With harmonic transition-state theory on RPBE//rev-vdW-DF2, we obtain for the reaction cyclo[CH(SiI3)CHCHCHCH]* → (Cp)* + SiI3* on Si-terminated PtSi(011) (axes b < a < c) (remark: a pose with a barely broken bond is lower) a log10 of the backward rate constant in s⁻¹ (300 °C, per site at unit coverages) of 1.1.
With harmonic transition-state theory on RPBE//rev-vdW-DF2, we obtain for the reaction Ru(chd)(CO)3* → Ru(CO)3* + chd* on Ru(10-11) (chd: 1,3-cyclohexadiene) (remark: a ligand is bound by another atom than usual; the saddle has no imaginary mode on a rigid slab; the barrier may be too low, as DFT didn't follow the whole path; an earlier saddle may be higher) a log10 of the backward rate constant in s⁻¹ (300 °C, per site at unit coverages) of 9.0.
Calculations on the NH3 + F → NH2 + HF reaction with all species adsorbed on Mo(111) with harmonic transition-state theory on optB88-vdW//rev-vdW-DF2 (remark: the same calculation in rev-vdW-DF2 missed its lab check on barriers) yield a log10 of the backward rate constant in s⁻¹ (300 °C, per site at unit coverages) of 11.3.
With harmonic transition-state theory on RPBE//rev-vdW-DF2, we obtain for CH2NH2(ads) → CH2(ads) + NH2(ads) on hexagonal MoSi2(10-11) (Si termination) a log10 of the backward rate constant in s⁻¹ (300 °C, per site at unit coverages) of -5.8.
Calculations on surface decomposition of AlI4* to AlI3* + I* on the Al termination of Al3Ta(110) with harmonic transition-state theory on rev-vdW-DF2 (remark: this method missed its lab check on barriers) yield a log10 of the backward rate constant in s⁻¹ (300 °C, per site at unit coverages) of 5.7.
With harmonic transition-state theory on RPBE//rev-vdW-DF2, we obtain for *WO2Br2 → *WOBr2 + *O over W(110) (remark: the barrier may be far too high, as the path may not begin at the reactant's lowest pose; no saddle, as the path falls straight to the products; further bonds break past the saddle) a log10 of the backward rate constant in s⁻¹ (300 °C, per site at unit coverages) of 6.6 and a log10 of the reaction probability per collision from the gas (300 °C) of 0.0.
Calculations on Rh(C2H4)2(acac)* → Rh(C2H4)2* + acac* on Rh(211) (acac: acetylacetonate) with harmonic transition-state theory on rev-vdW-DF2 (remark: this method missed its lab check on barriers; a pose with a barely broken bond is lower) yield a log10 of the backward rate constant in s⁻¹ (300 °C, per site at unit coverages) of -3.8.
With harmonic transition-state theory on rev-vdW-DF2, we obtain for the reaction HCO* → CH* + O* on Si-terminated TaSi2(10-12) (remark: this method missed its lab check on barriers; the surface itself rearranges) a log10 of the backward rate constant in s⁻¹ (300 °C, per site at unit coverages) of -5.7.